Within HSE06, NaSeTeY (I212121) is found to have a calculated E_g (direct) of 3.189 eV.